First-principles data

ClF3 on Si(100)(2×1) with a single OH and a single H on each dimer, the OH groups aligned on one side of the row, coverage 0.85 per nm², reacted: split into Cl (on Si) and 3 × F (on Si), 3 Cl-F bonds opened by HSE06-D3//r²SCAN+rVV10 (remark: not checked against measurements; other products may be lower) -> reactive chemisorption energy, gas-phase reference (negative = exothermic) -10.94 eV
CH2 adsorbed on hydroxylated m-HfO2(-111), 2.3 terminal + 2.3 bridging OH nm⁻², coverage 0.76 per nm², reacted: CH3 (with H from the surface, on O) by ωB97M-V//r²SCAN+rVV10 (remark: not checked against measurements; other products may be lower) -> reactive chemisorption energy, gas-phase reference (negative = exothermic) -4.01 eV
Hf(NEtMe)4 adsorbed on α-cristobalite SiO2(101) with 4.9 single silanols per nm², coverage 0.61 per nm², reacted: HfC12H34N4 (with H2 from the surface, on O) by r²SCAN+rVV10 (remark: this method missed its lab check; other products may be lower) -> reactive chemisorption energy, gas-phase reference (negative = exothermic) -2.93 eV
acetic acid adsorbed on bare β-Si3N4(0001), coverage 0.67 per nm², reacted: split into C2H3O (on N and Si) and OH (on Si), 1 C-O bond opened by HSE06-D3//r²SCAN+rVV10 (remark: not checked against measurements; the surface is metastable, as it has a lower form; other products may be lower) -> reactive chemisorption energy, gas-phase reference (negative = exothermic) -6.04 eV